1. unsupported (110) thin film of I41/amd anatase TiO2 with a thickness of 8 metal-atom layers, unpassivated: r2SCAN+rVV10 (remark: this method missed its lab check) change from the bulk in the spacing between cation layers 1 and 2 (counted from the surface, mean of both faces) -42.7 %, change from the bulk in the spacing between cation layers 2 and 3 (counted from the surface, mean of both faces) 27.9 %, change from the bulk in the spacing between cation layers 3 and 4 (counted from the surface, mean of both faces) -19.5 %, change from the bulk in the spacing between cation layers 4 and 5 (counted from the surface, mean of both faces) 18.5 %